Computed values

Task: estimate the sX-LDA result for a BaI2O6(010) slab (C2/c) (7.9 Å thick film).
Answer: conduction band minimum below the vacuum level 2.94 eV

Q: What does LDA give for an In2SeS(110) slab (Pmn21) (11.4 Å thick film)?
A: The conduction band minimum below the vacuum level is 5.04 eV.

Task: estimate the r2SCAN+SOC result for a SrBaSi(100) slab (Pnma) (8.4 Å thick film).
Answer: conduction band minimum below the vacuum level 1.62 eV

Q: What does GGA-PBEsol give for a NbLuO4(001) slab (C2/m) (13.5 Å thick film)?
A: The conduction band minimum below the vacuum level is 4.29 eV.

Task: estimate the LAK result for the (10-11) surface of SrMg2H6 (P-31m) (10.0 Å film).
Answer: conduction band minimum below the vacuum level 2.01 eV

Task: estimate the r²SCAN result for a FeSeS(010) slab (P21/c) (5.5 Å thick film).
Answer: conduction band minimum below the vacuum level 4.89 eV

Q: What does r²SCAN give for a SnAg2Se3(010) slab (Cmc21) (7.3 Å thick film)?
A: The conduction band minimum below the vacuum level is 4.56 eV.

Q: What does r2SCAN+rVV10 give for a PbNiF6(10-10) slab (R-3) (6.0 Å thick film)?
A: The conduction band minimum below the vacuum level is 6.85 eV.

Q: What does r²SCAN give for a Sn4AuRb3(100) slab (Pmmn) (7.1 Å thick film)?
A: The conduction band minimum below the vacuum level is 1.94 eV.

Q: What does HSE12s give for the (010) surface of MgAgInSe3 (Cm) (4.2 Å film)?
A: The conduction band minimum below the vacuum level is 3.60 eV.

Task: estimate the TPSS result for a ZnHgBeTe3(010) slab (Imm2) (8.5 Å thick film).
Answer: conduction band minimum below the vacuum level 3.59 eV

Task: estimate the r²SCAN result for a (100) film of InAl2P2As (about 8 Å thick (on the ordered crystal's own axes), with N for the outermost As).
Answer: conduction band minimum below the vacuum level 4.63 eV